Computed values

With SevenNet-l3i5 (machine-learned potential), we obtain for Cr substituting for Mo in Zr3MoSi2 in Pmc21 (1 in 4) an energy of substitution of 0.6 eV.

With r2SCAN meta-GGA, we obtain for TiCoCuAl in F-43m an a of 5.879 Å.